gallium phosphide in F-43m, cubic, tensile loading in the [100] direction, uniaxial stress state by DFT (PBEsol) → true tensile stress (at 30% tensile strain) 25.1 GPa, true tensile stress (at 32.5% tensile strain) 25.1 GPa, true tensile stress (at 35% tensile strain) 24.1 GPa
van der Waals stack of two identically oriented BN monolayers in the Ab Bc arrangement, 2 GPa pressure applied perpendicular to the layers, first letter is the lowest site, anion sites in capitals by DFT-LDA (remark: not checked against measurements) → valence band maximum relative to the vacuum above -5.945 eV, conduction band minimum relative to the vacuum above -1.682 eV
the aqueous equilibrium [TiO(C2H4O2)(H2O)4]²⁺ ⇌ [TiO(C2H3O2)(H2O)4]⁺ + H⁺, ligand, in any protonation state: acetate by DLPNO-CCSD(T)/CBS//B3LYP-D4 plus ωB97M-V/SMD solvation with no outer waters and a literature proton hydration energy (remark: the same calculation in ωB97M-V/SMD missed its lab check; the method's mean absolute error on like measurements is 4.4 log units) → pKa at 25 °C -5.8
strontium interstitial in hydrogenated SiCN glass, 39 at.% hydrogen, Fermi level in the centre of the gap by r2SCAN meta-GGA (remark: not checked against measurements; the glass is a bond-switching model; no lower charge was tried) → most stable charge state 0.00 e
V_O with 2 added F near the a-Al2O3/a-SiO2 interface, 1.2 Å into the a-Al2O3 from interface 1 by HISS (remark: one site in one model; a nearby site is lower; a lower state of another sort isn't counted; includes a wider rearrangement of the stack; a lower structure may be missing; not checked against measurements) → passivation reaction energy (negative if exothermic) exchanging atoms with F2 molecules (Fermi level at mid-gap of amorphous Al2O3) -10.06 eV, passivation reaction energy (negative if exothermic) from 2 HF, releasing H2 (Fermi level at mid-gap of amorphous Al2O3) -3.98 eV
clean anatase TiO2(001), etch step *Ti + *OH + HF(g) → *Ti-F + H2O(g) (HF turning OH into H2O; once the site has reacted with 1 HF), A = 1.28 nm² per surface cell by HSE06-D3(BJ)//r2SCAN+rVV10 (remark: not checked against measurements) → reaction energy (from the separated reactants to the separated products) 0.28 eV, reaction energy (from the separated reactants to the separated products, at the best site found) -0.19 eV
Ga-Zn-O in the amorphous phase (Ga:Zn at. ratio 1:2), Zn atom (bonded to 4 O at 1.94 to 2.00 Å), quenched sample no. 2, free of defects by HSE06 on r2SCAN geometries (remark: such values missed their lab check; a learned potential made the glass) → quadrupole coupling C_Q of ⁶⁷Zn 13.3 MHz
TiN(111) capped by 1 ML O in the next-layer N positions, with one in three O bearing H, tetrakis(dimethylamido)hafnium adsorbed, 0.93 nm² surface unit cell, gas-phase pressure of 10 Pa by transition-state theory on r2SCAN+rVV10 (remark: not checked against measurements; a lower, reacted state exists) → log10 of the equilibrium fractional coverage by the intact molecule, ignoring reactions (250 °C) -8.8
Gd-Ta co-doped m-ZrO2 (P21/c), 3.12 cat% Gd and 3.12 cat% Ta, stress-free, Zr30GdTaO64 SQS supercell, one configuration by r2SCAN+rVV10 (remark: not checked against measurements) → shortest edge of the pseudocubic cell 5.132 Å, middle edge of the pseudocubic cell 5.239 Å, longest edge of the pseudocubic cell 5.288 Å
amorphous InGaZnO4, Ga atom (bonded to 4 O; 3.26 Å from the defect) at an O vacancy holding one H (charge +1; as H on metal; the missing O was bonded to 3 In and 1 Ga; nearest metals In at 1.9 Å, In at 2.1 Å, Ga at 2.4 Å, In at 2.4 Å and Ga at 3.3 Å) by r2SCAN meta-GGA (remark: such values missed their lab check; a learned potential made the glass; includes a lasting rearrangement of the glass) → quadrupole coupling C_Q of ⁷¹Ga 19.8 MHz, field-gradient asymmetry η 0.53
atomic Al adsorbed on Al-terminated Al3Ti(110) by r2SCAN+rVV10//rev-vdW-DF2 (remark: the same calculation in rev-vdW-DF2 missed its lab check) → formation energy (against Al(s)) 0.07 eV
cobalt monosilicide in P213, cubic, freestanding 0.66 nm thick membrane with (100) surface orientation, made, thickness: 12 atomic layers, both terminations: Co/Si, cut 0.87 Å above the next Co/Si layer, top-face adsorbate: H (ordered, 5.2 atoms/nm²), T: 300 K, current: in-plane <100> axis of lower conductance by r2SCAN meta-GGA (remark: not checked against measurements; magnetic here, unlike the bulk, perhaps spuriously) → ballistic conductance per width 1.94 G₀/nm, ballistic conductance per cross-sectional area 0.229 ×10¹⁵ S/m², ratio to the bulk's ballistic conductance per area 3.48, ratio to the bulk's conductivity (at the same constant relaxation time) 5.82, share of the ballistic conductance in the majority spin channel 68 %
single Cr atom on bicrystalline freestanding monolayer h-BN, 21.8° tilt boundary, 5-7 ring structure with N-N bonds by RPBE on r2SCAN+rVV10 geometries (remark: not checked against measurements) → barrier to pass through the sheet from its deepest site 2.96 eV
rock salt titanium carbide in Fm-3m, cubic, Zn atom occupying a Ti lattice site by DFT (PBEsol) (remark: not checked against measurements) → isotropic principal value of the elastic dipole (positive if it expands the crystal) 2.9 eV
gas-phase dissociative ionization e⁻ + AlMe2(OH2) → AlMe(OH2) + CH3⁺ + 2 e⁻ by r2SCAN-D4//ωB97X-D3(BJ) (remark: not checked against measurements) → thermochemical threshold energy at 0 K 12.37 eV
reaction Ru(tmm)(CO)2* → Ru(tmm)(CO)* + CO* on Ru/Si-terminated CsCl-type RuSi(110), tmm: trimethylenemethane by rev-vdW-DF2 (remark: this method missed its lab check) → activation barrier from the adsorbed reactant 0.34 eV